Relaxed structures from a DFT study of CoCp(CO)2 adsorbed on bare monoclinic HfO2(001)

They can include metastable forms and reference structures, such as a clean host or a free molecule. Learned potentials proposed many of the starting structures, and made any amorphous part.

A slab (C7CoH5Hf32O66), relaxed in r2SCAN+rVV10 with the first 24 atoms held:
111
Lattice="10.179 0 0 0 10.3684 0 0 0 31" pbc="T T F"
O 4.043 3.686 5
O 9.132 3.686 5
O 4.043 8.87 5
O 9.132 8.87 5
O 1.29 1.035 5.263
O 6.38 1.035 5.263
O 1.29 6.219 5.263
O 6.38 6.219 5.263
Hf 2.806 4.949 5.895
Hf 7.896 4.949 5.895
Hf 2.806 10.133 5.895
Hf 7.896 10.133 5.895
Hf 0.106 2.399 6.099
Hf 5.196 2.399 6.099
Hf 0.106 7.583 6.099
Hf 5.196 7.583 6.099
O 1.55 3.67 6.667
O 6.64 3.67 6.667
O 1.55 8.854 6.667
O 6.64 8.854 6.667
O 3.633 1.3 6.998
O 8.723 1.3 6.998
O 3.633 6.484 6.998
O 8.723 6.484 6.998
O 3.923 3.955 7.589
O 9.012 3.976 7.585
O 3.91 9.143 7.601
O 9.021 9.146 7.601
O 5.993 1.566 7.924
O 0.893 1.575 7.96
O 0.876 6.782 7.982
O 5.978 6.761 7.997
Hf 7.565 2.793 8.448
Hf 2.451 2.814 8.478
Hf 2.446 8.004 8.492
Hf 7.55 8.011 8.487
Hf 9.868 0.221 8.825
Hf 4.743 0.257 8.778
Hf 4.76 5.395 8.816
Hf 9.809 5.444 8.828
O 1.208 4.182 9.299
O 6.285 9.351 9.298
O 6.261 4.067 9.359
O 1.22 9.324 9.374
O 3.205 1.3 9.722
O 8.357 1.342 9.688
O 3.205 6.488 9.726
O 8.273 6.526 9.75
O 3.587 3.841 10.172
O 8.662 3.885 10.151
O 8.634 9.063 10.222
O 3.568 9.044 10.251
O 5.639 1.123 10.499
O 0.579 1.083 10.589
O 0.473 6.272 10.639
O 5.522 6.115 10.678
Hf 2.08 5.019 11.069
Hf 7.067 10.136 11.117
Hf 7.077 4.827 11.17
Hf 2.091 10.195 11.182
Hf 4.406 2.406 11.436
Hf 9.483 2.422 11.376
Hf 4.317 7.53 11.475
Hf 9.341 7.543 11.503
O 0.799 3.72 11.933
O 5.877 8.748 11.931
O 0.643 9.003 12.082
O 8.125 1.159 12.248
O 5.875 3.58 12.207
O 3.038 1.284 12.394
O 7.844 6.322 12.366
O 2.709 6.553 12.357
O 8.34 3.734 12.77
O 3.123 4.057 12.78
O 8.212 8.962 12.887
O 5.593 1.105 13.005
O 3.146 9.139 12.976
O 0.345 1.533 13.198
O 0.006 6.732 13.312
O 5.116 6.689 13.279
Hf 7.098 2.278 13.799
Hf 1.503 3.055 13.765
Hf 1.579 7.929 13.786
Hf 6.655 7.882 13.812
Hf 9.466 10.327 13.792
Hf 4.241 0.202 14.053
Hf 8.849 5.361 14.063
Hf 3.76 5.502 14.155
O 0.24 4.22 14.65
O 5.473 9.193 14.719
O 8.225 1.036 14.837
O 0.601 9.294 14.819
O 2.823 1.583 15.038
O 2.605 6.763 15.024
O 7.816 6.794 14.973
O 7.285 3.974 15.108
O 3.002 3.729 15.274
C 3.637 2.588 15.421
O 5.353 5.014 15.361
C 5.991 3.908 15.467
Co 5.288 2.312 16.074
H 6.855 10.278 16.429
C 6.296 0.662 16.95
H 4.248 10.141 17.057
C 4.906 0.611 17.242
H 7.82 2.228 17.341
C 6.803 1.884 17.448
C 4.563 1.804 17.961
C 5.732 2.589 18.087
H 3.58 2.067 18.319
H 5.798 3.558 18.558

A slab (C7CoH5Hf32O66), relaxed in r2SCAN+rVV10 with the first 24 atoms held:
111
Lattice="10.179 0 0 0 10.3684 0 0 0 31" pbc="T T F"
O 4.043 3.686 5
O 9.132 3.686 5
O 4.043 8.87 5
O 9.132 8.87 5
O 1.29 1.035 5.263
O 6.38 1.035 5.263
O 1.29 6.219 5.263
O 6.38 6.219 5.263
Hf 2.806 4.949 5.895
Hf 7.896 4.949 5.895
Hf 2.806 10.133 5.895
Hf 7.896 10.133 5.895
Hf 0.106 2.399 6.099
Hf 5.196 2.399 6.099
Hf 0.106 7.583 6.099
Hf 5.196 7.583 6.099
O 1.55 3.67 6.667
O 6.64 3.67 6.667
O 1.55 8.854 6.667
O 6.64 8.854 6.667
O 3.633 1.3 6.998
O 8.723 1.3 6.998
O 3.633 6.484 6.998
O 8.723 6.484 6.998
O 3.933 3.968 7.576
O 9.011 3.968 7.604
O 3.927 9.148 7.586
O 9.013 9.152 7.593
O 0.875 1.597 7.983
O 5.963 1.6 7.981
O 0.869 6.786 7.997
O 5.965 6.783 7.989
Hf 2.473 2.809 8.457
Hf 7.549 2.814 8.478
Hf 2.466 7.999 8.47
Hf 7.552 7.999 8.474
Hf 4.752 0.23 8.812
Hf 9.827 0.244 8.812
Hf 4.747 5.417 8.817
Hf 9.833 5.42 8.83
O 1.229 4.173 9.279
O 6.328 4.183 9.302
O 1.222 9.361 9.289
O 6.32 9.354 9.299
O 3.2 1.306 9.713
O 8.284 1.316 9.715
O 3.189 6.494 9.732
O 8.278 6.504 9.746
O 3.608 3.857 10.147
O 8.688 3.869 10.236
O 3.571 9.026 10.188
O 8.669 9.039 10.208
O 0.466 1.017 10.645
O 5.573 1.019 10.624
O 0.444 6.177 10.678
O 5.542 6.193 10.664
Hf 2.057 4.934 11.094
Hf 7.141 4.963 11.132
Hf 2.043 10.131 11.09
Hf 7.14 10.152 11.12
Hf 4.371 2.411 11.43
Hf 9.462 2.399 11.487
Hf 4.277 7.529 11.486
Hf 9.393 7.557 11.476
O 5.966 3.57 11.939
O 0.774 8.8 11.937
O 0.889 3.564 11.95
O 5.807 8.856 11.956
O 2.849 1.283 12.313
O 7.983 1.259 12.327
O 2.777 6.393 12.366
O 7.872 6.47 12.386
O 3.263 3.873 12.79
O 3.112 9.098 12.856
O 8.184 9.11 12.898
O 8.221 3.978 12.993
O 5.255 1.548 13.258
O 0.177 1.563 13.321
O 0.065 6.731 13.344
O 5.14 6.725 13.297
Hf 1.864 2.613 13.731
Hf 1.532 8.032 13.828
Hf 6.577 8.029 13.797
Hf 6.679 2.848 13.88
Hf 4.074 0.156 13.973
Hf 9.044 0.267 14.01
Hf 3.849 5.407 14.104
Hf 8.861 5.592 14.134
O 0.349 4.048 14.533
O 5.414 4.19 14.637
O 0.342 9.368 14.697
O 5.473 9.349 14.759
O 2.798 1.295 14.919
O 7.768 1.439 14.925
O 2.786 6.939 14.916
O 7.667 6.875 14.987
O 2.333 4.216 15.348
C 1.064 4.521 15.546
O 7.976 4.067 15.975
C 8.929 4.561 16.472
H 0.582 8.17 16.803
Co 0.164 5.349 16.907
H 2.678 6.536 17.152
C 0.618 7.309 17.455
C 1.735 6.445 17.665
C 9.729 6.814 18.242
H 8.725 7.207 18.266
C 1.369 5.439 18.608
H 1.997 4.633 18.952
C 0.017 5.662 18.958
H 9.598 5.046 19.612
